Relaxed structures from a DFT study of an In dangling bond (backed by two P and one O) near the interface of Al2O3 on In-terminated InP(001)

They can include metastable forms and reference structures, such as a clean host or a free molecule. Learned potentials proposed many of the starting structures, and made any amorphous part.

A reaction's end (Al58H3In56O98P48, charge +1), relaxed in r2SCAN:
263
Lattice="11.8136 0 0 0 11.8136 0 0.3338 0.4991 31.6408" pbc="T T T"
In 0.45 0.015 0.141
In 9.058 3.091 0.097
O 7.825 10.944 0.148
In 11.382 6.655 0.248
In 5.936 0.29 0.337
In 2.975 2.997 0.38
In 8.819 9.327 0.956
In 3.011 9.114 1.091
P 4.573 4.695 1.506
P 10.395 4.704 1.604
P 7.491 1.823 1.673
P 7.325 7.468 1.758
P 1.494 1.616 1.875
P 1.385 7.456 1.884
P 10.624 10.757 1.924
P 4.635 10.693 2.028
In 5.984 3.284 3.145
In 8.966 0.351 3.22
In 0.034 3.229 3.191
In 3.081 6.017 3.181
In 8.901 6.083 3.227
In 3.018 0.294 3.42
In 6.003 9.009 3.369
In 0.071 9.124 3.386
P 4.58 1.796 4.724
P 10.391 1.807 4.747
P 1.574 4.619 4.69
P 7.433 4.662 4.736
P 4.434 7.566 4.733
P 10.376 7.573 4.723
P 7.53 10.581 4.686
P 1.58 10.566 4.835
In 6.018 0.234 6.174
In 11.863 0.277 6.207
In 3.045 3.186 6.221
In 8.907 3.217 6.248
In 0.096 6.124 6.178
In 5.969 6.142 6.216
In 8.946 9.096 6.211
In 3.035 9.071 6.277
P 1.555 1.72 7.684
P 7.455 1.704 7.698
P 4.5 4.671 7.694
P 10.421 4.681 7.684
P 1.534 7.597 7.699
P 7.445 7.636 7.675
P 4.533 10.584 7.675
P 10.41 10.582 7.676
In 8.939 6.166 9.15
In 3.029 0.232 9.156
In 8.938 0.229 9.172
In 5.976 3.191 9.168
In 11.885 3.191 9.167
In 3.023 6.133 9.172
In 5.98 9.104 9.175
In 11.871 9.097 9.159
P 4.491 1.721 10.633
P 10.419 1.704 10.643
P 1.526 4.687 10.641
P 7.463 4.686 10.619
P 4.511 7.6 10.637
P 10.411 7.619 10.648
P 1.526 10.582 10.625
P 7.46 10.569 10.645
In 5.999 0.267 12.101
In 3.002 3.206 12.091
In 8.948 3.216 12.088
In 6.002 6.145 12.138
In 2.98 9.06 12.059
In 8.922 9.079 12.12
In 11.873 0.223 12.154
In 11.873 6.143 12.153
P 4.478 10.543 13.462
P 1.511 1.78 13.584
P 7.473 1.771 13.562
P 10.408 4.646 13.629
P 4.495 4.655 13.576
P 1.527 7.641 13.622
P 7.506 7.585 13.64
P 10.36 10.553 13.615
In 3.044 0.244 14.895
In 3.011 6.116 15.041
In 5.995 9.168 14.96
In 8.921 0.297 15.061
In 5.95 3.176 15.068
In 11.772 9.026 15.117
In 11.846 3.189 15.17
In 8.959 6.074 15.168
P 4.636 1.473 16.444
P 4.615 7.583 16.434
P 1.423 10.736 16.355
P 7.282 10.767 16.458
P 7.434 4.57 16.635
P 1.567 4.699 16.584
P 10.405 1.646 16.655
P 10.492 7.448 16.738
In 2.974 9.114 17.443
In 8.811 9.114 17.535
In 3.032 2.927 17.647
In 6.321 6.425 17.954
In 0.33 0.416 18.16
In 8.836 2.982 18.164
O 1.481 7.95 18.348
In 6.027 0.344 18.443
In 0.47 6.158 18.447
O 7.287 8.103 18.598
O 1.488 2.021 18.779
O 7.748 1.404 19.143
O 4.412 3.311 19.154
H 9.592 4.042 19.305
O 2.638 10.156 19.296
O 8.582 10.242 19.353
O 3.317 5.976 19.663
Al 1.276 9.001 19.727
O 4.29 0.676 19.756
O 5.591 10.236 19.798
O 0.649 4.586 19.905
Al 7.1 9.293 19.908
Al 4.548 4.82 19.989
O 6.026 5.819 19.963
O 11.376 9.334 19.972
O 11.508 11.775 20.086
Al 1.073 2.909 20.23
Al 10.058 10.65 20.307
Al 3.937 10.839 20.309
O 11.688 6.941 20.62
Al 4.329 2.229 20.731
Al 7.918 1.42 20.948
O 11.367 2.457 21.021
O 6.202 2.18 21.128
Al 3.02 6.799 21.133
O 2.22 8.328 21.084
O 2.546 2.924 21.219
O 9.484 0.45 21.324
Al 0.383 5.488 21.386
O 7.104 8.235 21.382
Al 6.146 6.713 21.527
Al 10.916 8.331 21.482
O 4.695 4.021 21.587
O 9.525 9.549 21.603
O 8.48 3.058 21.705
Al 11.334 0.772 21.762
O 3.132 10.649 21.979
Al 10.207 3.251 22.139
Al 6.644 3.682 22.117
O 2.05 5.642 22.138
O 4.478 6.889 22.131
O 7.256 11.965 22.14
O 4.216 1.185 22.342
O 10.863 4.886 22.399
O 1.185 0.904 22.545
Al 3.013 4.063 22.578
O 6.857 5.444 22.557
O 9.807 7.383 22.625
Al 2.108 9.255 22.609
Al 8.418 8.569 22.668
O 0.288 9.051 22.664
Al 5.896 1.086 22.788
Al 8.904 11.52 23
Al 2.801 12.133 22.983
O 10.798 11.474 23.204
O 10.91 2.34 23.489
O 6.426 2.697 23.578
Al 10.164 6.013 23.64
O 1.554 3.714 23.755
O 2.84 8.106 23.77
Al 0.952 2.039 23.942
O 4.075 4.724 23.895
Al 3.775 6.56 23.942
O 8.486 9.986 23.852
O 7.568 7.701 24.023
Al 11.707 10.212 23.964
O 8.765 1.109 24.165
O 1.718 10.326 24.232
Al 7.135 6.022 24.257
O 2.729 1.206 24.546
O 8.853 5.191 24.461
O 6.074 0.456 24.563
O 11.627 6.345 24.612
Al 7.265 1.749 24.784
Al 1.102 5.097 24.831
O 5.262 6.859 24.838
Al 10.221 1.663 25.114
Al 2.328 8.96 25.234
O 2.521 5.997 25.348
Al 8.119 8.954 25.276
O 12.012 1.441 25.424
Al 4.976 4.482 25.386
O 6.7 4.757 25.435
O 10.924 9.561 25.403
O 6.301 9.567 25.552
O 9.383 7.593 25.789
Al 8.446 4.142 25.918
Al 11.288 7.749 25.892
Al 3.641 1.335 26.046
O 10.155 3.338 26.038
Al 5.338 8.18 26.024
Al 6.048 11.244 25.999
O 7.762 2.502 26.242
O 4.511 2.925 26.195
O 1.029 4.282 26.44
O 1.171 8.311 26.377
O 3.657 8.746 26.36
O 9.698 0.484 26.51
O 4.531 11.768 26.72
O 8.509 9.751 26.876
Al 10.202 10.52 26.857
Al 0.701 0.95 26.986
Al 2.553 5.212 27.04
O 4.426 5.286 26.977
O 11.028 6.509 27.245
O 6.482 7.481 27.238
O 12.031 11.15 27.237
O 2.357 1.377 27.322
Al 11.408 3.599 27.264
Al 9.261 6.654 27.27
O 6.905 12.071 27.367
O 8.548 5.069 27.461
Al 8.378 1.295 27.599
Al 2.531 8.085 27.736
Al 4.739 3.565 27.93
O 11.557 1.991 28.079
O 1.846 6.443 28.111
Al 5.496 6.309 28.233
Al 7.568 8.914 28.229
O 10.73 9.422 28.377
O 2.994 3.971 28.458
O 4.094 7.513 28.522
Al 5.4 11.973 28.501
Al 12.02 6.133 28.626
O 5.962 9.736 28.601
O 4.73 1.97 28.671
O 6.057 4.581 28.662
O 8.751 7.519 28.663
O 8.477 2.681 28.77
Al 0.346 10.321 28.758
Al 7.812 4.257 28.916
O 11.73 4.397 28.868
O 1.903 9.432 28.886
Al 3.05 1.453 28.971
O 9.202 12.153 29.057
H 2.725 4.339 29.344
O 3.716 11.647 29.294
Al 10.686 1.18 29.435
Al 5.123 8.524 29.553
Al 9.904 8.47 29.655
O 8.373 9.6 29.742
O 6.101 7.08 29.882
O 11.365 7.115 29.862
O 11.769 11.637 29.914
Al 2.951 10.308 30.035
Al 8.031 11.276 30.049
O 6.434 12.057 29.978
O 1.819 1.908 30.122
Al 0.713 3.331 30.118
O 8.112 4.852 30.596
O 11.005 2.438 30.733
O 4.116 9.215 30.771
O 1.828 4.457 30.876
O 10.337 8.675 31.38
H 4.659 2.248 31.544
O 2.102 10.766 31.479
In 6.797 6.233 31.617

A reaction's end (Al58H3In56O98P48, charge +1), relaxed in r2SCAN:
263
Lattice="11.8136 0 0 0 11.8136 0 0.3338 0.4991 31.6408" pbc="T T T"
In 8.976 3.041 0.143
O 7.852 10.801 0.114
In 11.438 6.274 0.163
In 2.422 3.273 0.321
In 0.288 11.693 0.26
In 6.039 11.788 0.455
In 8.752 9.094 0.861
In 2.921 9.014 0.961
P 4.447 4.534 1.37
P 7.401 1.73 1.678
P 10.232 4.621 1.722
P 1.326 7.356 1.82
P 7.178 7.368 1.781
P 1.387 1.558 1.859
P 10.485 10.577 1.931
P 4.501 10.581 2.039
In 5.845 3.169 3.116
In 2.999 5.933 3.136
In 8.883 0.245 3.222
In 11.71 3.137 3.228
In 8.767 6.023 3.267
In 2.926 0.242 3.412
In 5.894 8.926 3.391
In 11.831 8.985 3.359
P 4.484 1.715 4.735
P 1.494 4.539 4.668
P 7.291 4.564 4.723
P 4.341 7.456 4.729
P 10.292 7.495 4.728
P 7.438 10.496 4.688
P 10.293 1.69 4.768
P 1.492 10.483 4.8
In 5.943 0.159 6.181
In 11.795 0.184 6.215
In 2.959 3.131 6.224
In 8.805 3.141 6.233
In 11.836 6.047 6.17
In 5.881 6.061 6.231
In 8.88 9.029 6.213
In 2.952 8.997 6.255
P 1.482 1.649 7.678
P 7.375 1.635 7.702
P 4.417 4.601 7.709
P 10.339 4.604 7.662
P 1.458 7.531 7.689
P 7.375 7.565 7.665
P 4.454 10.506 7.664
P 10.338 10.511 7.686
In 8.883 6.107 9.142
In 2.971 0.175 9.153
In 8.878 0.178 9.178
In 5.913 3.136 9.177
In 11.818 3.133 9.158
In 2.956 6.087 9.178
In 5.922 9.046 9.169
In 11.814 9.037 9.164
P 4.433 1.665 10.634
P 10.363 1.654 10.643
P 1.46 4.635 10.634
P 7.409 4.636 10.616
P 4.456 7.551 10.635
P 10.355 7.561 10.645
P 1.472 10.53 10.622
P 7.402 10.516 10.642
In 5.958 0.229 12.105
In 2.956 3.17 12.087
In 8.908 3.183 12.091
In 5.962 6.109 12.138
In 2.942 9.027 12.063
In 8.882 9.041 12.117
In 11.829 6.103 12.158
In 11.834 11.999 12.154
P 4.44 10.511 13.468
P 1.472 1.747 13.582
P 7.437 1.738 13.56
P 4.456 4.619 13.57
P 10.371 4.61 13.635
P 1.491 7.608 13.619
P 7.47 7.551 13.636
P 10.323 10.517 13.611
In 3.018 12.042 14.9
In 2.99 6.097 15.04
In 5.979 9.152 14.96
In 8.904 0.279 15.062
In 5.925 3.156 15.069
In 11.752 9.009 15.119
In 11.827 3.168 15.178
In 8.932 6.051 15.173
P 4.619 1.454 16.446
P 4.6 7.567 16.427
P 1.396 10.727 16.358
P 7.267 10.755 16.458
P 7.405 4.559 16.638
P 1.553 4.684 16.585
P 10.391 1.626 16.66
P 10.473 7.433 16.736
In 2.972 9.116 17.429
In 8.815 9.121 17.539
In 3.042 2.932 17.657
In 6.318 6.438 17.957
In 0.336 0.424 18.178
In 8.831 2.983 18.163
O 1.483 7.952 18.337
In 0.462 6.167 18.439
In 6.032 0.351 18.454
O 7.283 8.119 18.598
O 1.494 2.033 18.784
O 7.752 1.41 19.152
O 4.431 3.321 19.152
H 9.608 4.059 19.274
O 2.654 10.162 19.28
O 8.599 10.258 19.35
O 3.361 6 19.651
Al 1.287 9.005 19.717
O 4.297 0.695 19.759
O 5.608 10.261 19.794
O 0.677 4.613 19.901
Al 7.115 9.312 19.909
Al 4.579 4.831 19.986
O 6.06 5.829 19.964
O 11.393 9.363 19.96
O 11.522 11.805 20.108
Al 1.094 2.934 20.234
Al 10.073 10.684 20.312
Al 3.946 10.856 20.302
O 11.713 6.974 20.618
Al 4.348 2.241 20.746
Al 7.924 1.442 20.962
O 11.382 2.491 21.01
O 6.216 2.199 21.138
Al 3.058 6.82 21.122
O 2.242 8.341 21.071
O 2.569 2.951 21.222
O 9.493 0.481 21.333
Al 0.417 5.521 21.383
O 7.133 8.262 21.383
Al 6.175 6.738 21.523
Al 10.941 8.367 21.48
O 4.722 4.04 21.585
O 9.552 9.581 21.602
O 8.498 3.088 21.702
Al 11.349 0.82 21.784
O 3.152 10.668 21.963
Al 10.227 3.288 22.133
Al 6.663 3.707 22.122
O 2.083 5.668 22.123
O 4.51 6.928 22.122
O 7.268 11.992 22.168
O 4.233 1.193 22.358
O 10.895 4.918 22.391
O 1.212 0.934 22.555
Al 3.042 4.098 22.579
O 6.89 5.474 22.554
O 9.837 7.421 22.621
Al 2.137 9.275 22.588
Al 8.449 8.61 22.674
O 0.318 9.099 22.659
Al 5.908 1.107 22.825
Al 8.92 11.567 23.017
Al 2.816 12.133 23.01
O 10.816 11.52 23.216
O 10.939 2.354 23.466
O 6.449 2.723 23.584
Al 10.223 6.059 23.632
O 1.593 3.755 23.764
O 2.862 8.137 23.762
Al 0.995 2.078 23.948
O 4.122 4.771 23.872
O 8.531 10.027 23.857
Al 3.806 6.598 23.953
O 7.594 7.757 24.03
Al 11.754 10.272 23.957
O 8.778 1.154 24.182
Al 7.191 6.071 24.243
O 1.778 10.39 24.201
O 8.908 5.243 24.447
O 6.086 0.493 24.621
O 2.761 1.243 24.56
O 11.701 6.405 24.576
Al 7.274 1.792 24.814
O 5.306 6.905 24.828
Al 1.162 5.146 24.852
Al 10.255 1.69 25.102
Al 2.396 9.03 25.215
Al 8.168 9.012 25.287
O 12.044 1.487 25.427
Al 5.032 4.551 25.36
O 6.76 4.806 25.414
O 2.595 6.007 25.373
O 10.998 9.629 25.41
O 6.361 9.64 25.591
O 9.448 7.653 25.741
Al 11.362 7.82 25.845
Al 8.49 4.179 25.888
O 10.184 3.362 25.993
Al 5.411 8.226 26.015
Al 3.683 1.427 26.053
O 4.63 2.976 26.145
Al 6.066 11.302 26.092
O 7.789 2.554 26.263
O 3.734 8.827 26.323
O 1.036 4.339 26.448
O 1.247 8.377 26.36
O 9.734 0.531 26.521
O 4.559 11.879 26.807
O 8.597 9.783 26.897
Al 10.272 10.573 26.882
Al 0.762 1.035 26.998
O 4.524 5.371 26.968
Al 2.633 5.161 27.107
Al 11.41 3.651 27.233
O 11.108 6.598 27.178
Al 9.343 6.692 27.208
O 6.589 7.516 27.206
O 12.07 11.238 27.247
O 2.397 1.513 27.322
O 8.659 5.098 27.425
O 6.925 12.156 27.441
Al 8.421 1.34 27.597
Al 2.611 8.158 27.708
Al 4.84 3.707 27.874
O 11.605 2.071 28.099
O 1.951 6.49 28.096
Al 5.582 6.382 28.209
Al 7.684 8.896 28.239
O 3.104 3.88 28.336
O 10.824 9.492 28.433
Al 12.105 6.21 28.537
O 4.184 7.613 28.477
O 6.189 4.683 28.619
O 8.864 7.511 28.639
O 6.136 9.736 28.634
Al 5.374 12.258 28.561
O 4.902 2.182 28.727
O 8.627 2.725 28.762
O 11.656 4.511 28.809
O 2.032 9.593 28.831
Al 0.435 10.415 28.765
Al 3.081 2.027 28.924
Al 7.918 4.298 28.883
O 9.212 12.16 29.065
Al 10.658 1.267 29.411
O 3.662 12.049 29.379
Al 5.187 8.608 29.541
Al 10.033 8.425 29.662
O 11.534 7.207 29.792
O 8.5 9.568 29.77
O 6.122 7.131 29.893
O 11.843 11.786 29.902
Al 3.024 10.576 29.976
Al 8.022 11.228 29.982
O 6.432 12.071 30.035
Al 0.509 3.546 30.153
O 1.962 2.474 30.268
H 3.132 6.652 30.371
O 8.135 4.843 30.601
O 10.923 2.5 30.726
O 4.191 9.439 30.687
H 3.149 6.652 31.117
O 1.074 4.812 31.254
O 10.284 8.359 31.438
O 2.078 10.802 31.442
In 6.754 6.169 31.575

A reaction's end (Al58H3In56O98P48, charge +1), relaxed in r2SCAN:
263
Lattice="11.8136 0 0 0 11.8136 0 0.3338 0.4991 31.6408" pbc="T T T"
In 6.47 5.787 -0.001
In 0.477 0.135 0.132
In 8.979 3.065 0.135
O 7.924 10.857 0.13
In 11.449 6.363 0.17
In 2.767 3.317 0.253
In 6.082 11.812 0.485
In 2.928 9.105 1.034
In 8.935 9.246 0.984
P 4.528 4.782 1.513
P 7.412 1.792 1.694
P 10.285 4.662 1.678
P 1.541 1.732 1.838
P 1.336 7.424 1.838
P 7.314 7.506 1.794
P 10.651 10.796 1.907
P 4.548 10.639 2.078
In 5.894 3.298 3.134
In 8.961 0.341 3.229
In 11.82 3.227 3.195
In 3.053 6.077 3.206
In 8.851 6.093 3.267
In 2.971 0.354 3.412
In 5.976 8.997 3.414
In 0.059 9.115 3.354
P 4.548 1.805 4.742
P 1.546 4.639 4.689
P 7.376 4.648 4.738
P 10.359 7.588 4.723
P 7.508 10.589 4.695
P 10.372 1.802 4.756
P 4.407 7.579 4.784
P 1.56 10.574 4.81
In 6.001 0.246 6.182
In 11.842 0.268 6.207
In 3.007 3.205 6.226
In 8.879 3.22 6.243
In 0.076 6.137 6.181
In 5.941 6.133 6.239
In 8.929 9.101 6.216
In 3.008 9.105 6.29
P 1.53 1.72 7.683
P 7.438 1.711 7.707
P 4.47 4.668 7.712
P 10.396 4.687 7.678
P 1.514 7.612 7.703
P 7.429 7.636 7.678
P 4.517 10.601 7.687
P 10.392 10.583 7.685
In 3.01 0.245 9.164
In 8.922 0.235 9.178
In 5.957 3.194 9.177
In 11.862 3.195 9.162
In 3 6.145 9.178
In 8.924 6.169 9.153
In 5.965 9.108 9.176
In 11.853 9.102 9.169
P 4.477 1.724 10.644
P 10.405 1.708 10.647
P 1.506 4.689 10.64
P 7.449 4.689 10.624
P 4.498 7.604 10.639
P 1.512 10.587 10.63
P 7.447 10.57 10.649
P 10.396 7.619 10.654
In 5.988 0.268 12.105
In 2.987 3.213 12.093
In 8.936 3.22 12.09
In 5.991 6.15 12.141
In 2.968 9.064 12.061
In 8.911 9.082 12.124
In 11.861 0.228 12.158
In 11.86 6.144 12.157
P 4.47 10.542 13.466
P 1.503 1.781 13.588
P 7.465 1.771 13.563
P 10.399 4.646 13.633
P 4.485 4.658 13.578
P 1.519 7.641 13.622
P 7.498 7.585 13.644
P 10.352 10.553 13.619
In 3.038 0.244 14.897
In 3.004 6.119 15.043
In 5.988 9.168 14.962
In 8.916 0.299 15.063
In 5.943 3.177 15.066
In 11.768 9.027 15.119
In 11.84 3.189 15.172
In 8.954 6.074 15.172
P 4.636 1.469 16.441
P 4.612 7.581 16.436
P 1.423 10.732 16.36
P 7.281 10.764 16.46
P 7.43 4.568 16.635
P 1.563 4.698 16.585
P 10.406 1.643 16.656
P 10.495 7.445 16.741
In 2.974 9.111 17.447
In 8.814 9.113 17.532
In 3.033 2.926 17.638
In 6.322 6.424 17.953
In 0.331 0.413 18.161
In 8.839 2.983 18.161
In 6.033 0.339 18.441
O 1.49 7.943 18.359
In 0.474 6.155 18.453
O 7.291 8.1 18.595
O 1.495 2.016 18.774
O 7.764 1.392 19.134
O 4.415 3.306 19.145
H 9.599 4.046 19.297
O 2.652 10.144 19.307
O 8.597 10.232 19.355
O 3.33 5.975 19.667
Al 1.293 8.991 19.741
O 4.297 0.666 19.751
O 5.604 10.23 19.806
O 0.665 4.579 19.906
Al 7.112 9.286 19.909
Al 4.558 4.814 19.983
O 6.035 5.814 19.962
O 11.393 9.323 19.984
O 11.523 11.765 20.089
Al 1.085 2.902 20.227
Al 10.075 10.637 20.309
Al 3.952 10.83 20.316
O 11.705 6.932 20.631
Al 4.34 2.222 20.72
Al 7.935 1.406 20.939
O 11.381 2.445 21.017
O 6.216 2.167 21.111
Al 3.039 6.791 21.142
O 2.235 8.318 21.101
O 2.557 2.914 21.218
O 9.499 0.436 21.323
Al 0.404 5.477 21.392
O 7.117 8.224 21.38
Al 6.154 6.706 21.528
Al 10.933 8.322 21.493
O 4.712 4.008 21.576
O 9.538 9.536 21.605
O 8.497 3.046 21.691
Al 11.348 0.763 21.767
O 3.151 10.635 21.994
Al 10.222 3.238 22.135
Al 6.658 3.672 22.096
O 2.07 5.629 22.143
O 4.492 6.885 22.144
O 7.268 11.952 22.131
O 4.231 1.179 22.329
O 10.882 4.871 22.397
O 1.201 0.889 22.549
O 6.879 5.43 22.544
Al 3.026 4.048 22.578
O 9.822 7.371 22.634
Al 2.123 9.24 22.629
Al 8.43 8.555 22.664
O 0.302 9.042 22.677
Al 5.911 1.083 22.771
Al 8.915 11.506 22.994
Al 2.823 12.13 22.98
O 10.809 11.461 23.209
O 10.924 2.317 23.481
O 6.447 2.691 23.556
Al 10.198 5.997 23.64
O 1.571 3.699 23.764
O 2.839 8.08 23.797
O 8.496 9.972 23.847
Al 0.964 2.027 23.943
O 4.098 4.708 23.88
Al 3.767 6.533 23.961
O 7.564 7.686 24.017
Al 11.724 10.207 23.975
O 8.773 1.096 24.155
Al 7.185 5.994 24.237
O 1.733 10.306 24.253
O 2.763 1.193 24.544
O 8.882 5.17 24.451
O 6.079 0.457 24.555
O 11.664 6.332 24.607
Al 7.275 1.749 24.767
Al 1.133 5.074 24.865
O 5.26 6.821 24.86
Al 10.234 1.63 25.109
Al 2.341 8.947 25.261
Al 8.134 8.94 25.266
O 12.028 1.413 25.419
Al 4.993 4.525 25.38
O 6.727 4.761 25.437
O 2.563 5.928 25.394
O 10.942 9.549 25.412
O 6.308 9.56 25.536
O 9.394 7.577 25.763
Al 8.459 4.122 25.915
Al 11.311 7.742 25.874
Al 3.682 1.338 26.037
O 10.15 3.307 26.021
Al 5.343 8.172 26.005
Al 6.073 11.241 25.98
O 7.76 2.486 26.234
O 4.606 2.918 26.178
O 1.188 8.294 26.407
O 3.674 8.724 26.382
O 9.688 0.464 26.502
O 1.018 4.242 26.457
O 4.561 11.758 26.735
O 8.521 9.726 26.869
Al 10.215 10.516 26.868
Al 0.749 0.945 26.986
O 4.457 5.31 27.013
Al 2.576 5.059 27.14
O 11.052 6.518 27.212
O 12.04 11.152 27.238
O 2.405 1.389 27.312
Al 11.392 3.565 27.252
Al 9.292 6.647 27.251
O 6.462 7.539 27.279
O 6.931 12.011 27.383
O 8.586 5.059 27.453
Al 8.365 1.292 27.593
Al 2.54 8.061 27.763
Al 4.807 3.672 27.874
O 11.548 1.968 28.05
O 1.888 6.383 28.124
Al 7.569 8.9 28.214
Al 5.494 6.364 28.289
O 3.091 3.711 28.375
O 10.738 9.445 28.415
Al 5.419 11.741 28.503
Al 12.041 6.119 28.581
O 4.084 7.532 28.593
O 8.767 7.505 28.642
O 5.896 9.825 28.583
O 5.024 2.053 28.674
O 6.092 4.665 28.696
O 8.366 2.677 28.773
O 11.646 4.409 28.831
Al 0.369 10.339 28.768
Al 7.835 4.299 28.926
O 1.965 9.514 28.879
Al 3.017 1.871 28.954
O 9.219 12.175 29.055
O 3.708 11.928 29.32
Al 10.711 1.187 29.429
H 5.516 2.082 29.509
Al 5.096 8.591 29.574
Al 9.925 8.428 29.66
O 8.347 9.588 29.708
O 11.413 7.125 29.804
O 6.126 7.19 29.913
O 11.805 11.67 29.919
Al 2.967 10.52 29.998
Al 8.071 11.269 30.027
O 6.441 12.051 30.027
O 1.714 2.116 30.143
Al 0.561 3.479 30.19
O 8.114 4.886 30.614
O 10.902 2.47 30.721
O 4.137 9.409 30.737
H 4.26 2.894 30.916
O 1.304 4.723 31.18
O 10.305 8.496 31.401
O 2.116 10.881 31.471
